transition-state theory on optB88-vdW//r2SCAN+rVV10 predicts that the reaction MoCl5 → MoCl4* + Cl* at a full inhibitor layer of 1,2-ethanedithiol (bound by ethanedithiol → C2H5S2* + ½ H2; 3.4 per nm²) on bare TiN(100) (1.78 nm² cell, gas at 10 Pa) (remark: not checked against measurements; from a constrained structure, not a true saddle; other bonds change too; the inhibitors move aside, over an unknown barrier; the rate leaves out the wait in a deeper state, so may be far too fast; the reference layer relaxed to a lower form; the top may be a constrained point on the way into the layer; with estimated vibrations) has a common logarithm of the rate coefficient for the reverse process (per second) at 400 °C of 4.1 and a log10 of the reaction probability at 400 °C of -1.0.
transition-state theory on optB88-vdW//r2SCAN+rVV10 predicts that the reaction Ru(acac)2(CO)2 → Ru(acac)2(CO)* + CO* (Ru(acac)2(CO)2 = bis(acetylacetonato)dicarbonylruthenium) at a full inhibitor layer of butanethiol (bound by BuSH → C4H9S* + ½ H2; 5.7 per nm²), less one molecule per cell, on Ru(0001) (clean surface) (1.57 nm² surface unit cell, gas-phase pressure of 10 Pa) (remark: not checked against measurements; a higher saddle may lie on the way; a product has no bond to the surface, and might desorb; from a constrained structure, not a true saddle; other bonds change too; the inhibitors move aside, over an unknown barrier; with estimated vibrations) has a common logarithm of the rate coefficient for the reverse process (per second) at 250 °C of 9.3.
transition-state theory on rev-vdW-DF2//r2SCAN+rVV10 predicts that the reaction C2H5S* → C2H5* + S* at a full inhibitor layer of diethyl disulfide (bound by Et2S2 → 2 C2H5S*; 2.7 per nm²) on Cu(111) (clean surface) (supercell area of 1.48 nm²) (remark: r2SCAN+rVV10 missed its lab check on layers' densities and losses; the products may lie far above their lowest places; with estimated vibrations) has a common logarithm of the rate coefficient for the reverse process (per second) at 250 °C of 6.0.